Computed values

compound & symmetry & case & functional & remark & theoretical band gap [eV] \\
\hline
MoW$_{2}$Si$_{6}$ & C222 & -0.75% [100] uniaxial strain & SCAN & doubtful: the gap is so narrow that the bands may be crossed or inverted & 0.12 \\